Computed values

When stannite Cu2HgSnSe4 in I-42m is calculated with r2SCANh, the theoretical gap between filled and empty levels is 0.165 eV.

We ran DFT-PBEsol on a substitutional sulfur impurity at the oxygen site (S_O) in ScLuO2 in R-3m, no. 166 (x_S = 12.5%) (remark: doubtful) and found that its theoretical gap between filled and empty levels is 0.000 eV.

We ran DFT (LDA) on a neutral missing arsenic atom (v_As) (site 4 of 4) in Ga3In5P3As5 in Pmm2, no. 25 (calculated in a cell of 32 atoms) and found that its theoretical gap between filled and empty levels is 0.000 eV.

We ran hybrid DFT (HSE06) on a substitutional phosphorus impurity at the nitrogen site (P_N) (site 2 of 2) in InTi4N3 in P63/mmc, no. 194 (x_P = 4.17%) and found that its theoretical gap between filled and empty levels is 0.000 eV.

When a neutral Ga-on-B antisite (site 1 of 5) in Ga2B5P6Sb in R3m (42-atom cell) is calculated with DFT (LDA), the theoretical gap between filled and empty levels is 0.064 eV.

We ran LC-ωPBE on Bi substituting for Mg (site 2 of 2) in MgTiSiO5 in P1 (1 in 4) and found that its theoretical gap between filled and empty levels is 6.328 eV, its net spin moment of the cell is 1 μB and its largest spin moment on one atom is 0.880 μB.

We ran hybrid DFT (HSE06) on a substitutional beryllium impurity at the tin site (Be_Sn) in kesterite SnZnCu2S4 (1 out of 4) and found that its theoretical gap between filled and empty levels is 0.000 eV.

We ran DD-r2SCANH on a substitutional iridium impurity at the zinc site (Ir_Zn) in WZnO4 in P2/c, no. 13 (1 out of 4) and found that its theoretical gap between filled and empty levels is 0.000 eV.

We ran DFT-PBEsol on a substitutional zinc impurity at the indium site (Zn_In) in In2SrP2 in R-3m, no. 166 (1 out of 14) and found that its theoretical gap between filled and empty levels is 0.000 eV.

When a neutral missing sulfur atom (v_S) (next to 1 Sn and 2 Ti) in SnTiHfS6 in Cm, no. 8 (calculated in a cell of 27 atoms) is calculated with rev-vdW-DF2, the theoretical gap between filled and empty levels is 0.000 eV.

When Ge2Sb4STe7 in Cm, no. 8 is calculated with DFT (LDA), the theoretical gap between filled and empty levels is 0.056 eV.

When Bi2Sb4SeTe8 in P3m1 is calculated with DFT (LDA), the theoretical gap between filled and empty levels is 0.124 eV.

When VZnF5 in C2/c, no. 15 is calculated with r2SCAN+D3(BJ)-ATM, the theoretical gap between filled and empty levels is 1.037 eV.

When a substitutional phosphorus impurity at the selenium site (P_Se) (6-fold site) in Al2Ca2Se5 in P-3m1, no. 164 (1 out of 20) is calculated with HSE06+D3(BJ), the theoretical gap between filled and empty levels is 0.000 eV.

When a neutral aluminum antisite on the antimony site (Al_Sb) (next to 1 Al and 3 Ga) in Al3Ga5As6Sb2 in Pm, no. 6 (calculated in a cell of 32 atoms) is calculated with DFT-PBEsol, the theoretical gap between filled and empty levels is 0.000 eV.

We ran DFT (LDA) on a neutral silicon self-interstitial (Si_i) in SnGe11Si2 in Cm, no. 8 (calculated in a cell of 42 atoms) and found that its theoretical gap between filled and empty levels is 0.000 eV.

When a substitutional phosphorus impurity at the sulfur site (P_S) in Sn3S2Se4 in P-3m1, no. 164 (x_P = 12.5%) is calculated with rev-vdW-DF2 (remark: doubtful: the moment doesn't fit the electron count, so bands are partly filled on this k-mesh), the theoretical gap between filled and empty levels is 0.000 eV.

We ran DFT (r2SCAN) on a substitutional iodine impurity at the tellurium site (I_Te) (3-fold site) in Ru3Te8 in R-3, no. 148 (1 out of 24) and found that its theoretical gap between filled and empty levels is 0.000 eV.

When a neutral missing silicon atom (v_Si) (site 4 of 7) in SiGe in P1, no. 1 (calculated in a cell of 28 atoms) is calculated with DFT-PBEsol, the theoretical gap between filled and empty levels is 0.000 eV.

When a substitutional antimony impurity at the magnesium site (Sb_Mg) in Zn2MgTe3 in P21, no. 4 (1 out of 4) is calculated with hybrid DFT (HSE06), the theoretical gap between filled and empty levels is 0.000 eV.

We ran DFT-PBEsol on a substitutional nitrogen impurity at the oxygen site (N_O) (next to 2 Mn and 1 W) in WHfMn2O8 in Cmmm, no. 65 (1 out of 16) (remark: not the ground state; doubtful: the moment doesn't fit the electron count, so bands are partly filled on this k-mesh) and found that its theoretical gap between filled and empty levels is 0.000 eV.

We ran r2SCAN+SOC on SnPbS2 in P-1, no. 2 (remark: doubtful: the cell's symmetry or starting geometry may have kept it from a lower structure) and found that its theoretical gap between filled and empty levels is 0.145 eV.

We ran DFT (r2SCAN) on a substitutional antimony impurity at the tin site (Sb_Sn) (site 1 of 3) in Sn5CdTe6 in C2/m, no. 12 (1 out of 15) and found that its theoretical gap between filled and empty levels is 0.000 eV.

When Si2GeSn in P-3m1, no. 164 is calculated with DFT (LDA), the theoretical gap between filled and empty levels is 0.000 eV.